Calculated properties

Formula	Symmetry	Case	Method	Electron affinity [eV]
orthorhombic WMoO6(010) slab	Amm2	outermost layer a half layer of O, subsurface WMoO2, from the bulk band edges	r2SCAN	6.18
rhombohedral FeIn(BO3)2(2-1-16) slab	R-3	outermost layer O, subsurface B, O, O, O, FeIn and O, from the bulk band edges	r2SCAN+U	4.43
cubic InAl3Sb4(100) slab	P-43m	outermost layer a half layer of InAl, subsurface 2 Sb, from the bulk band edges	r2SCAN+rVV10	3.82
monoclinic TiGeTe6(20-1) slab	C2/m	outermost layer Te, subsurface Te and Te, from the bulk band edges	r2SCAN+rVV10	4.50